wurtzite aluminum nitride, vacancy–Hf complex (V_{N}–Hf_{Al}), charge +1, spin 1/2, about Cs symmetry, nucleus: Al with 3 N at 1.88 to 1.91 Å, 3.01 Å from the atom with the most spin, mean of 2 alike; hybrid DFT (HSE06) (remark: the isotropic part lacks core polarization); isotropic ²⁷Al hyperfine coupling a 143 MHz; axial ²⁷Al hyperfine coupling b (A∥ = a + 2b) 13.6 MHz
θ-alumina, H–F complex (Hᵢ–F_{O}), charge +1, spin 1/2, on the O site with 3 Al at a mean 1.83 Å, about C1 symmetry, nucleus: Al with 3 O at 1.73 to 1.77 Å, 1 F at 1.86 Å and 1 H at 1.98 Å, 1.98 Å from the atom with the most spin; hybrid DFT (HSE06) (remark: this charge is never the stable one; the isotropic part lacks core polarization); isotropic ²⁷Al hyperfine coupling a 53.2 MHz; axial ²⁷Al hyperfine coupling b (A∥ = a + 2b) 10.7 MHz